Computed values

compound  symmetry  case  theory  average nearest-neighbor distance [Å]  slab thickness between the outermost nuclei [Å]  shortest nearest-neighbor distance [Å]
Cd2ZnS2Se  P3m1  (11-20) surface, 8.3 Å slab  PBE  2.433  6.657  2.281
Si5C2Ge3  I-4m2  (100) surface, 5.4 Å film  PBEsol  2.154  4.708  1.861
NiCuAl3  P3m1  (11-20) surface, 4.1 Å slab  PBEsol  2.424  2.220  2.407
MgHgZnTe3  P3m1  (11-20) surface, 6.7 Å slab  PBEsol  2.682  5.099  2.577
CsO3Cl  Pmn2_1  (100) surface, 13.1 Å slab  PBE  1.845  11.89  1.506
monoclinic ZrO2  -  (001) surface, 7.8 Å slab  PBEsol  1.987  7.174  1.959
CdSnSb2  P3m1  (11-20) surface, 4.6 Å slab  PBEsol  2.739  3.323  2.730
B2 CoSi  -  (110) surface, 7.8 Å slab  PBEsol  2.328  6.032  2.273
HfMoCN  P3m1  (11-20) surface, 8.9 Å film  PBEsol  2.103  7.598  1.982
HgGeNAs  P3m1  (11-20) surface, 7.7 Å slab  PBE  2.063  6.420  1.768
NaMoO2  R-3m  (11-20) surface, 7.1 Å slab  PBEsol  2.105  6.399  1.978
ScCu2InO4  C2/m  (010) surface, 8.1 Å slab  LDA  1.863  6.323  1.787